First-principles data

| crystal | functional | remark | distance to the nearest Cu atom (at the step's foot) [Å] | Bader charge (at the step's foot) [e] | magnitude of its Hirshfeld spin moment (at the step's foot) [μB] |
|---|---|---|---|---|---|
| a single Cu adatom at a B step (with a triangular microfacet), with Sn in every second site of its edge, of Cu(111) | r²SCAN+rVV10 | the adatom is metastable, as it's lower once it enters or rearranges the surface; the added element's arrangement is assumed | 2.38 | 0.01 | 0.00 |